Compound, Space group, System, Method, Density of states within about 0.2 eV of the Fermi level [states/eV per atom]
Rh-Cu-Al compound Rh₂CuAl₈, C2/m, "(010) surface plane, 13.6 Å film", hybrid DFT (HSE06), 0.222